* vacuum-separated Hf<sub>0.5</sub>Zr<sub>0.5</sub>O<sub>2</sub> (112) slab containing 8 cation planes and constructed from the tetragonal structure (space group P42/nmc), indexed on a 3.6 × 3.6 × 5.2 Å cell, Hf and Zr in alternate planes, with 1 H2O taken up on each face per 37 Å² cell: LDA on r2SCAN+rVV10 geometries (remark: not checked against measurements; it may have no barrier to the lower form; sensitive to the arrangement of H; only metastable) magnitude of the difference between its faces' vacuum levels 0.22 eV
* a free-standing (100) film of 6 cation layers cut from polar orthorhombic (Pca21) ZrO2, polar axis c, with 1 NH3 taken up on each face per 26 Å² cell: HSE06 on r2SCAN+rVV10 geometries (remark: not checked against measurements; sensitive to the arrangement of H) magnitude of the difference between its faces' vacuum levels 0.00 eV, change in ionisation energy from the bare film (from the bulk band edge, mean of both faces) -1.11 eV
* vacuum-separated HfO<sub>2</sub> (101) slab containing 5 cation planes and constructed from the tetragonal structure (space group P42/nmc), indexed on a 3.6 × 3.6 × 5.2 Å cell, with 6 H2O taken up on each face per 45 Å² cell: PBEsol on r2SCAN+rVV10 geometries (remark: not checked against measurements; some molecules are loosely bound and turn easily; sensitive to the arrangement of H) magnitude of the difference between its faces' vacuum levels 0.01 eV